Computed values

According to r²SCAN on HSE06 geometries, interstitial N in bixbyite In2O3 in Ia-3 (charge 0, spin 1/2, about C1 symmetry, nucleus: In with 5 O at 2.12 to 2.24 Å and 1 N at 2.16 Å, 2.16 Å from the atom with the most spin) has a quadrupole coupling eQVzz/h of ¹¹⁵In of -194 MHz and a net spin on the atom (in its Voronoi cell) of 0.005 electrons.

At the r²SCAN on HSE06 geometries level, a P(O) center in IGZO in P2/m (Ga and Zn ordered in rows, charge +2, spin 1/2, on the O site with 2 Ga and 2 Zn at a mean 2.03 Å, about C1 symmetry, nucleus: In with 6 O at 2.06 to 2.38 Å, 3.06 Å from the atom with the most spin) (remark: this charge is never the stable one) shows a quadrupole coupling eQVzz/h of ¹¹⁵In of 202 MHz and a net spin on the atom (in its Voronoi cell) of 0.006 electrons.